Task: estimate the HSE06+D3(BJ) result for Y$_{2}$N (space group R$\bar{3}$m).
Answer: lowest optical phonon at the zone centre (negative if imaginary) 39.84 cm⁻¹

Task: estimate the HSE06 result for Ba$_{8}$P$_{4}$SO (space group C2/m) (remark: doubtful: the cell and its end members may not have kept one structure).
Answer: energy of mixing from Ba4P2O and Ba4P2S in the Cmce structure 7.385 meV/atom

Q: What does MACE-MPA-0 (machine-learned potential) give for Nb$_{7}$Pt (space group P4/mmm)?
A: The lowest optical phonon at the zone centre (negative if imaginary) is 71.17 cm⁻¹.

Q: What does PET-OMat-S (machine-learned potential) give for Mg$_{5}$Ag$_{3}$ (space group Cmmm) (remark: without LO-TO splitting)?
A: The highest zone-center phonon is 307 cm⁻¹.

Task: estimate the LDA result for Ag$_{2}$SbAlSe$_{4}$ (space group I$\bar{4}$).
Answer: volume 26.2 Å³ per atom

Q: What does PBEsol give for Sr$_{3}$Ga$_{2}$O$_{6}$ (space group I4/mmm)?
A: The hole mass (harmonic mean over directions) is 1.080 m_e, the shear modulus (Hill average) is 57.38 GPa, the Young's modulus (Hill average) is 148.9 GPa, the elastic constant C11 is 180.1 GPa and the elastic constant C12 is 136.8 GPa.

Task: estimate the HSE06 result for Ba3Sc2ZrS7O2 (space group C2/m) (remark: doubtful: the cell and its end members may not have kept one structure).
Answer: energy of mixing from Ba3Sc2ZrO9 and Ba3Sc2ZrS9 in the P-3m1 structure -78.79 meV/atom

Task: estimate the HSE06 result for La$_{2}$ZnCu (space group Amm2).
Answer: volume 26.6 Å³ per atom

Task: estimate the mBEEF result for Ca$_{2}$ScAg$_{3}$ (space group P4/mmm).
Answer: volume 23.8 Å³ per atom

Task: estimate the PBEsol result for Zr3Cu2NiGa3 (space group P-62m).
Answer: bulk modulus 144 GPa

Task: estimate the HSE06 result for HfTiMoPt (space group I4/mmm).
Answer: density of states within about 0.4 eV of the Fermi level 0.497 states/eV per atom, highest zone-centre vibration of the computed cell 278.8 cm⁻¹ and energy of mixing from Hf2MoPt and Ti2MoPt in the P4/mmm structure 32.95 meV/atom

Q: What does r²SCAN give for CaMgZn$_{2}$Bi$_{2}$N$_{6}$ (space group P1)?
A: The calculated band gap is 0.29 eV.